{"formula": "bare monoclinic HfO2(-111)", "case": "one impact of a neutral 25 eV N atom, incident along the normal, on a line that passes 0.80 Å from O 1.2 Å below the top and 1.59 Å from Hf 1.2 Å below the top, slab at 0 K", "xc": "r2SCAN molecular dynamics", "remark": "one trajectory, not a mean", "maximum depth d_max of N below the topmost host atom (negative above it) [Å]": 3.09, "projectile–Hf distance of closest approach [Å]": 1.56, "projectile–O distance of closest approach [Å]": 1.03}